First-principles data

We ran DFT-HSE06 on mercury on a lattice site (HgGe) in Ge (at the measured lattice, charge -1, spin 1/2, about Cs symmetry, nucleus: Ge with 3 Ge at 2.42 to 2.45 Å and 1 Hg at 2.51 Å, 4.1 Å from the atom with the most spin, mean of 2 alike) (remark: probably depends on the cell's size; sensitive to the k-mesh) and found that its spin-up minus spin-down electron count in the atom's Voronoi cell is 0.043 electrons, its s-projected spin magnetization within the atom's PAW sphere is 0.002 electrons, its site-projected net spin of p character (PAW sphere) is 0.022 electrons and its N$_{d}$↑ − N$_{d}$↓ in the atom's PAW sphere is 0.002 electrons. When one impact of a neutral 25 eV Ar atom on initially bare TiN(100), after adding 8.4 Cl per nm² (incident along the normal, aimed at a point 0.1 Å from the highest atom, which is Cl, on a line that passes 0.10 Å from Cl 2.2 Å above the top and 0.10 Å from Ti at the top, slab at 0 K, depths below the host's highest atom, negative above it) is calculated with r2SCAN molecular dynamics (remark: one trajectory, not a mean), the PE gain (t = 62.6 fs) is 14.22 eV, the PE gain (t = 85.7 fs) is 14.27 eV, the PE gain (t = 108.1 fs) is 9.19 eV, the PE gain (t = 129.8 fs) is 8.31 eV, the PE gain (t = 170.4 fs) is 8.84 eV and the PE gain (t = 294.2 fs) is 7.77 eV. When the Si–N bond-breaking reaction between HF$_{2}$⁻ and a cluster mimicking silicon nitride (Si(NHSiH$_{3}$)(OH)$_{2}$-NHSiH$_{3}$) under aqueous conditions (3 further explicit waters, etchant at 1 mol/L, a second alternative to the lowest path found, associative path) is calculated with PBE0-D3(BJ)/SMD//B3LYP-D4 (remark: this method missed its lab check; ωB97M-V's Si-N barriers are far below those from measured etch rates), the largest free energy barrier at 25 °C measured from the reactants or any preceding minimum is 56.3 kJ/mol. We ran DFT-HSE06 on osmium incorporated on the aluminum sublattice (OsAl) in alpha-Al$_{2}$O$_{3}$ (charge 0, spin 1/2, about C3 symmetry) and found that its total spin population on the Al atoms is 0.01 electrons, its total spin population on the O atoms is 0.20 electrons and its total spin population on the Os atoms is 0.79 electrons. When the reaction Ir(hfac)(CO)2* → Ir(hfac)(CO)* + CO* on Ir(111) precovered with 15.5 Zn per nm² (1.61 nm² cell, hfac: hexafluoroacetylacetonate) is calculated with rev-vdW-DF2 (remark: this method missed its lab check on clean surfaces' barriers), the energy barrier for the surface reaction from the adsorbed initial state is 1.28 eV and the transition-state energy relative to the gas-phase reactant is 0.19 eV. We ran HSE06+rVV10 on r2SCAN+rVV10 geometries on single Hf atom on free-standing ML 1H-WSe$_{2}$ with an in-plane Se divacancy, both vacancies in the top face at adjacent sites (where it lands from above, in a periodic sheet of 79 atoms) and found that its absolute HOMO level on the vacuum scale, atom side is -5.20 eV and its E$_{LUMO}$ − E$_{vac}$ (atom side) is -3.72 eV. When the reaction Ti(OiPr)4 → Ti(OiPr)3* + OiPr* (dissociative adsorption) on clean TiO$_{2}$ anatase (101) (1.16 nm² cell) is calculated with RPBE//r2SCAN+rVV10 (remark: not checked against measurements), the precursor-state adsorption energy before reaction (negative = bound) is 0.94 eV, the ΔE$_{rxn}$ from the separated reactants to the product is 0.69 eV and the product energy referenced to the separated reactants, at the energetically preferred site found is 0.31 eV. We ran dielectric-dependent range-separated hybrid r2SCAN on an adatom of Ni on free-standing monolayer arsenene (buckled honeycomb) (remark: such values missed their lab check) and found that its acceptor ionization energy (0/−1) is 2.69 eV, its E$_{CBM}$ - E(0/−1) is 0.39 eV and its ε(0/-1) vs. vacuum is -3.60 eV.